crystal; system; observed; functional; remark; result
film of PtGeSe(010) on Cu2HgSiTe4(001); -; -; r2SCAN+rVV10; -; "W_sep 0.84 J/m^2; d_min (film–substrate) 2.37 Å; interface dipole 0.98 eV"
film of SrNb4O6(001) on KSnAs(10-10); -; -; r2SCAN+rVV10; -; "d_min (film–substrate) 2.40 Å; interface dipole -0.13 eV"
interface between W and InAlP2(110); -; -; r2SCAN with HSE06 band edges; "this method failed a lab check: a barrier's change between two contacts on one III–V crystal; this method failed a lab check: a barrier's change between two nitrides or other such compounds on Si or Ge"; "Ec − EF at the interface 1.04 eV; EF − Ev at the interface 1.20 eV"
film of PbZrO3(011) on MgTe2O5(010); -; -; r2SCAN+rVV10; -; "W_sep 1.33 J/m^2; d_min (film–substrate) 1.96 Å; interface dipole -0.25 eV"
Si0.75Ge0.25/Si on Si0.75Ge0.25(110); -; the interface of Si with Si0.75Ge0.25: conduction band offset = 20 meV (Si0.75Ge0.25's edge is the higher, film, SiGe compressively strained on unstrained Si, type II, heavily doped, uncertainty at least 60 meV, X-ray photoelectron spectroscopy), valence band offset = 180 meV, or 0.18 eV (Si0.75Ge0.25's edge is the higher, film, strained, on unstrained Si (y = 0), error 60 meV, in situ x-ray photoemission); HSE06 + spin-orbit coupling; -; "conduction-band edge of Si above that of Si0.75Ge0.25 -0.135 eV; valence-band edge of Si0.75Ge0.25 above that of Si 0.152 eV; calculated bandgap of Si0.75Ge0.25 1.035 eV; calculated bandgap of Si 1.052 eV"
a-Hf0.8La0.2O1.9/GaN; -; -; dielectric-dependent PBE0; a learned potential made the glass; calculated insulator band gap 6.217 eV
interface between Ni3Sn4 and CdS(0001); -; -; r²SCAN; -; energy per unit interface area 0.76 J/m^2
interface between YPt3 and 3C-SiC(100); -; -; r²SCAN; -; energy per unit interface area 0.34 J/m^2
film of Si2CN4(100) on Ru(0001); -; -; r2SCAN+rVV10; this method missed its lab check; "film material's bulk static relative permittivity normal to the interface 5.17; optical permittivity ε_opt of the film material (bulk crystal, along the film normal) 2.85"
largely disordered Sc3Cd on amorphous HfO2; -; -; r²SCAN; a learned potential made the glass; "metal work function after separation from the dielectric 3.206 eV; ideal work of separation with unrelaxed surfaces 4.409 J/m^2"
film of SnO2(110) on TiP2S6(110); -; -; r2SCAN+rVV10; -; "W_sep 0.66 J/m^2; d_min (film–substrate) 1.59 Å; interface dipole 0.33 eV"
interface between Ir2P and GaN(0001); -; -; r2SCAN with HSE06 band edges; this method failed its lab check; "Ec − EF at the interface 1.04 eV; EF − Ev at the interface 2.11 eV"
Ru3Ag/a-ZrO2 interface; -; -; r2SCAN with HSE06 band edges; "a learned potential made the glass; doubtful"; EF − Ev at the interface 3.718 eV
interface between TiAl and CdSe(000-1); -; -; r2SCAN with HSE06 band edges; "this method failed a lab check: a barrier's change between two contacts on one III–V crystal; this method failed a lab check: a barrier's change between two nitrides or other such compounds on Si or Ge"; "Ec − EF at the interface 0.21 eV; EF − Ev at the interface 1.20 eV"
Mg(0001) on Ta-ended TaN(0001) (tungsten carbide structure); -; -; r2SCAN+rVV10; this method failed its lab check; "W_sep 2.82 J/m^2; interfacial work of adhesion (bounded above by 2γ of the metal) 1.33 J/m^2; equilibrium contact angle 0 deg"
interface between CoGa3 and InGaAs2(001); -; -; r2SCAN with HSE06 band edges; this method failed its lab check; "Ec − EF at the interface -0.03 eV; EF − Ev at the interface 0.55 eV"
Fd-3m Ge(111) on I-42d AgAlSe2(110); -; -; r2SCAN+rVV10; -; "W_sep 1.04 J/m^2; d_min (film–substrate) 2.43 Å; interface dipole -0.08 eV"
amorphous Hf0.8Ga0.2O1.9 on 4H-SiC; -; -; dielectric-dependent PBE0; a learned potential made the glass; calculated insulator band gap 5.719 eV
Os(0001)/SnO2(100); -; -; r2SCAN+rVV10 with HSE06 band edges; the interface didn't stay intact; Ec − EF at the interface 0.12 eV
GaP(110)/Si3Ge(112) [diamond structure (110)] heterostructure, lattice match 3; -; -; HSE06; this method missed its lab check; "valence-band edge of GaP above that of Si3Ge -0.68 eV; conduction-band edge of GaP above that of Si3Ge 0.70 eV"
Sr0.5Pb0.5Hf0.25Ti0.75O3/KTaO3 on KTaO3(001); -; -; a dielectric-dependent hybrid + spin-orbit coupling; this method failed a lab check: barrier for electrons; conduction-band edge of KTaO3 above that of Sr0.5Pb0.5Hf0.25Ti0.75O3 0.030 eV
Al0.5Ga0.5As/GaAs(001) heterostructure with an interfacial As atom replaced by P; 1.56×10¹⁴ per cm²; -; r²SCAN; -; "interfacial segregation energy relative to bulk GaAs -0.06 eV; interfacial segregation energy relative to bulk Al0.5Ga0.5As 0.00 eV; impurity transfer energy from bulk GaAs to bulk Al0.5Ga0.5As -0.06 eV; change in the band offsets of Al0.5Ga0.5As relative to GaAs 0.00 eV"
film of PdCoO2(0001) on CaCO3(10-14); -; -; r2SCAN+rVV10; -; "d_min (film–substrate) 2.11 Å; interface dipole 1.62 eV"
crystalline HfWN2/a-ZrO2 interface, with 4.5 O/nm² at the interface; -; -; r2SCAN with HSE06 band edges; "a learned potential made the glass; doubtful"; EF − Ev at the interface 3.629 eV
β-AlGaO3/β-Al0.5In0.25Ga1.25O3 on β-Al0.5Ga1.5O3(001); -; -; a dielectric-dependent hybrid + spin-orbit coupling; -; "conduction-band edge of β-Al0.5In0.25Ga1.25O3 above that of β-AlGaO3 -0.755 eV; calculated bandgap of β-AlGaO3 6.190 eV; calculated bandgap of β-Al0.5In0.25Ga1.25O3 5.241 eV"
TaV2 on InGaAs2(001); -; -; r²SCAN; -; energy per unit interface area 0.13 J/m^2
K0.5Ag0.5NbO3/YScO3 on GdScO3(001); -; -; a dielectric-dependent hybrid + spin-orbit coupling; -; "valence-band edge of K0.5Ag0.5NbO3 above that of YScO3 0.395 eV; calculated bandgap of K0.5Ag0.5NbO3 2.736 eV; calculated bandgap of YScO3 6.651 eV"
a-Zr0.7Si0.3O1.45N0.36/GaN; -; -; r2SCAN with hybrid band edges; a learned potential made the glass; valence-band edge of GaN above that of Zr0.7Si0.3O1.45N0.36 0.182 eV
HgI2/GaSe vdW heterojunction; -; -; r2SCAN+rVV10 with HSE06 band edges; this method failed a lab check: barrier for holes; valence-band edge of GaSe above that of HgI2 0.095 eV
Pt(001)/Mg-terminated KMgF3(001); -; -; r2SCAN+rVV10; this method failed a lab check: a work of adhesion's change between two substrates; "W_sep 0.60 J/m^2; interfacial work of adhesion (bounded above by 2γ of the metal) 0.60 J/m^2; equilibrium contact angle 140 deg"
Cr3Ge on GaN(000-1); -; -; r²SCAN; -; energy per unit interface area 2.94 J/m^2
Ni3Al/a-ZrO2 interface; -; -; r2SCAN with HSE06 band edges; "a learned potential made the glass; doubtful"; EF − Ev at the interface 3.756 eV